r2SCAN+rVV10 gives a C atom (in CO; bonded to O, and to 3 Pt of the surface) of the adsorbed product of the step W(CO)6 → W(CO)5* + CO* on adsorbate-free Pt (111) facet (coverage 0.94 per nm²) (remark: the program warned about the relaxation's electronic state; the product may have lower forms) a C–O bond length of 1.18 Å, a d<sub>min</sub>(C_ads–Pt_surf) of 2.08 Å, a maximum C–Pt bond distance to the substrate of 2.10 Å and a vertical position with respect to the top non-H surface atom prior to adsorption of 1.4 Å.
PBEsol at r2SCAN's lattice gives the vacancy-carbon pair (V<sub>O</sub>–C<sub>O</sub>) in o-HfO<sub>2</sub> (No. 29) (charge +3, at a 3-fold site of O and a 4-fold site of O, C1 symmetry) a C–O bond length at the defect of 1.396 Å.
r2SCAN+rVV10 gives a C atom (bonded to O and Co; one of 7 alike) of intact adsorbed Co2(CO)8 on clean Si-Co-Si trilayer-terminated CoSi<sub>2</sub>(111) (coverage 0.91 per nm²) (remark: at best metastable, as a reacted form is lower) a C–O bond length of 1.14 Å, a C–Co bond length of 1.80 Å and a vertical position with respect to the top non-H surface atom prior to adsorption of 2.8 Å.
HSE06 at r2SCAN's lattice gives the lanthanum-carbon pair (La<sub>Zr</sub>–C<sub>O</sub>) in HfZrO<sub>4</sub> (No. 7) (polar orthorhombic phase, Hf and Zr in alternate (001) planes, charge -1, at a 4-fold site of O, C1 symmetry) a C–O bond length at the defect of 1.544 Å.
r2SCAN+rVV10 gives a C atom (in CO; bonded to O, and to 3 Ir of the surface) of the adsorbed product of the step CCTBA → CO* + C11H10Co2O5* (CCTBA dissociates at its Co-C bond) on bare Ir(111) (coverage 0.98 per nm²) (remark: the product may have lower forms) a C–O bond length of 1.19 Å, a carbon–iridium bond distance to the surface of 2.09 Å and a vertical position with respect to the top non-H surface atom prior to adsorption of 1.4 Å.